DFT results

According to r²SCAN, a neutral native O interstitial in cubic strontium hafnate [Pm-3m, cubic] (40-atom cell) has a net μ_spin per cell of 2 μB and a max. atomic spin moment ms of 0.942 μB.
According to GGA-PBEsol, Al6Cu2Pt [P-3m1, trigonal] has a density of electronic states g(E) within roughly 0.4 eV on either side of the Fermi level of 0.303 states/eV per atom.
According to GGA-PBE, the rock salt lead(II) selenide (110) surface (19.8 Å film) has a nearest-neighbor distance averaged over all atoms of 2.984 Å, a film thickness (nucleus to nucleus) of 17.50 Å and a minimum interatomic distance of 2.905 Å.
At the GGA-PBE level, a (110) slab of boron antimonide (BSb) (about 8 Å thick) shows a lattice parameter along the a axis of 3.734 Å, a b-axis length of 5.280 Å, a nearest-neighbor distance averaged over all atoms of 2.237 Å and a vertical distance between the top and bottom atoms of 5.967 Å.
At the LAK level, a substitutional S impurity at the P site in In4N3P [P-43m, cubic] (1 in 4) (remark: doubtful: it includes the strain energy of another functional's geometry) shows a substitution energy of -1.35 eV.
According to GGA-PBE, Fe2O6ScTi [R3, rhombohedral] (remark: not the ground state) has a max. atomic spin moment ms of 3.847 μB and a mixing energy relative to TiFeO3 and ScFeO3 in the R32 structure of -31.83 meV/atom.
According to PET-OMat-S (machine-learned potential), Ru2TaTi [P4/mmm, tetragonal] has a volume per atom of 15.3 A^3/atom.
At the GGA-PBEsol level, a neutral B antisite on the Al site in AlBSb2 [R3m, rhombohedral] (28-atom cell, from the pure elements) shows an energy of formation of 0.76 eV.
According to AM05, a substitutional N impurity at the O site in rock salt strontia [Fm-3m, cubic] (1 in 16) has a net μ_spin per cell of 0.999 μB and a max. atomic spin moment ms of 0.513 μB.
At the GGA-PBEsol level, the AlW2 (001) surface [Fmmm, orthorhombic] (6.5 Å film) shows a surface energy per unit area of 3.93 J/m2.
According to PET-OMAD-S (machine-learned potential), a substitutional Bi impurity at the Zr site in zirconium mononitride (ZrN) [P6_3/mmc, hexagonal] (1 in 18) has a substitution energy of 6.76 eV.
At the GGA-PBEsol level, a substitutional Sc impurity at the Nb site (site 1 of 2) in C3Nb2Ta3V [P3m1, trigonal] (1 in 8) shows a lattice parameter along the a axis of 3.074 Å, a cell length c of 14.59 Å, a mean distance between the dopant and its 3 nearest neighbours of 2.242 Å and a lattice volume change on a per-atom basis of 0.392 %.
At the WC level, the CrB-type zirconium monosilicide (010) surface (19.9 Å film) shows a density of electronic states g(E) within roughly 0.2 eV on either side of the Fermi level of 0.582 states/eV per atom.
At the GGA-PBE level, the NaPSn (11-20) surface [P6_3mc, hexagonal] (7.9 Å film) shows a surface energy per unit area of 0.52 J/m2.
According to PBE+D3(BJ), HgZn7Se4S4 [Pm] (remark: doubtful: it includes the strain energy of another functional's geometry) has a formation energy from the elements of -0.68 eV per atom.
At the GGA-PBE level, the FeSTe (001) surface [P2_1/c, monoclinic] (8.9 Å film) (remark: doubtful) shows a surface energy per unit area of 0.37 J/m2.